With PET-MAD-S 1.6 (machine-learned potential), we obtain for La2AgIn3 intermetallic in P3m1, trigonal (at a pressure of 1.5 GPa) a volume per atom of 26.5 A^3/atom. With AM05, we obtain for the magnesium yttrium carbide MgY3C in Pm-3m, cubic (+1% uniaxial strain parallel to [110]) a volume per atom of 24.2 A^3/atom.